Calculated properties

r²SCAN on r²SCAN+rVV10 geometries predicts that a surface Ru atom (bonded to 4 H and 9 Ru; 0.1 Å above the adsorbate-free surface's top heavy atom) beside adsorbed atomic Br on Ru(0001) with 1 ML of H in fcc sites (0.99 nm⁻² coverage) (remark: a bond of the surface opens) has an atoms-in-molecules (AIM) charge on Ru in the ground state of 0.19 e and a final-state Bader charge of Ru, including the core-hole charge of -0.17 e.